First-principles data

Mo3TlSe3 (space group P6_3/m, No. 176); r²SCAN+rVV10; electric field gradient Vzz at Tl: 3.48 ×10²¹ V/m²; electric field gradient asymmetry η at the thallium nucleus: 0.00; electric field gradient Vzz at Mo: -6.63 ×10²¹ V/m²; electric field gradient asymmetry η at the molybdenum nucleus: 0.72; Mo quadrupolar coupling constant CQ (absolute value): 3.53 MHz; highest-frequency Mo NQR line: 0.977 MHz
BiCa4NSe (space group Cmcm, No. 63); r²SCAN+rVV10; bulk modulus K: 52 GPa
C9H8MnO6 (space group P2_1, No. 4); r²SCAN+rVV10 shifted to the HSE06 gap; refractive index at 589 nm for light polarized at 46° to a: 1.70; RI at 589 nm (along b): 1.72; n(589 nm) at 44° from c: 1.84
Na4FeO4 (space group P-1); r²SCAN+U; ratio of bulk modulus to shear modulus: 1.92; P-wave velocity VP: 5.77 km s⁻¹; shear wave velocity: 3.20 km s⁻¹; average speed of sound: 3.56 km s⁻¹; ΘD: 448 K; glass limit of κ_lat: 1.2 W/(m·K)